{"formula": "hexagonal LiICl2", "sg": "P63/mmc", "case": "at 2 GPa", "xc": "HSE06 hybrid DFT", "lattice parameter a [Å]": 3.917, "lattice parameter c [Å]": 15.11, "density [g/cm³]": 3.387, "⟨d_NN⟩ [Å]": 2.545, "minimum distance from Li to its nearest neighbors [Å]": 2.582, "longest Li–neighbour distance in the first coordination sphere [Å]": 2.582}